Computed values

cyclo[CCH2CH2CHCHCHCH2CH]* + O* → cyclo[CCH2CH2CCHCH2CHCH]* + OH* on Ir(100) by harmonic transition-state theory on optB88-vdW//rev-vdW-DF2 (remark: the same calculation in rev-vdW-DF2 missed its lab check on barriers) → log10 of the forward rate coefficient in s⁻¹ per surface site at 200 °C, for unit coverages of the reactants 4.8, log10 of the forward rate coefficient in s⁻¹ per surface site at 300 °C, for unit coverages of the reactants 6.1, log10 of the forward rate coefficient in s⁻¹ per surface site at 400 °C, for unit coverages of the reactants 7.1, lg(k_rev/s⁻¹) at 300 °C, site-normalised, unit coverages 4.3
the reaction RuOF4* → RuF4* + O* on Ru(0001) precovered with 4.9 C2H5 per nm², 1.02 nm² cell by harmonic transition-state theory on optB88-vdW//rev-vdW-DF2 (remark: the same calculation in rev-vdW-DF2 missed its lab check on clean surfaces' barriers; the layer has a lower arrangement that the search missed; the saddle has no imaginary mode on a rigid slab; the search may have missed a lower arrangement of the layer; may be too fast, as any rise to the separated fragments isn't counted) → log10(k1/s⁻¹), forward step, T = 200 °C 10.4, log10(k1/s⁻¹), forward step, T = 300 °C 10.8, log10(k1/s⁻¹), forward step, T = 400 °C 11.1
the reaction Rh(hfac)(CO)2* → Rh(hfac)(CO)* + CO* on Rh(111) precovered with 11.4 Al per nm², 1.57 nm² cell, hfac: hexafluoroacetylacetonate by harmonic transition-state theory on rev-vdW-DF2 (remark: this method missed its lab check on clean surfaces' barriers; the surface itself rearranges; it may split as it lands; the layer has a lower arrangement that the search missed; the search may have missed a lower arrangement of the layer; may be too fast, as any rise to the separated fragments isn't counted) → log10(k1/s⁻¹), forward step, T = 200 °C 6.6, log10(k1/s⁻¹), forward step, T = 300 °C 7.6, log10(k1/s⁻¹), forward step, T = 400 °C 8.4
SiH4* → SiH3* + H* on Mo(321) precovered with 7.2 Cl/nm², A = 1.11 nm² by harmonic transition-state theory on RPBE//rev-vdW-DF2 (remark: an adsorbed state may be short-lived; it may split as it lands; the reactant is unbound in this method, so this means little) → log10(k1/s⁻¹), forward step, T = 200 °C 13.0, log10(k1/s⁻¹), forward step, T = 300 °C 13.1, log10(k1/s⁻¹), forward step, T = 400 °C 13.1